Calculated properties

amorphous SiO<sub>2</sub> slab bearing 4.1 OH per square nanometer of surface, band of the Si-O stretch of OH bonded to Si (mixed with the motion of the slab's own bonds; the lower in wavenumber of 2 such; one mode per cell) at the reacting site after the step O-H* + SiMe2(NMe2)2 → O-SiMe(NMe2)2* + CH4, cell area 1.5 nm² by rev-vdW-DF2 (remark: one small patch, and a learned potential made the glass; the product may have lower forms) → mean length of the stretching bonds 1.638 Å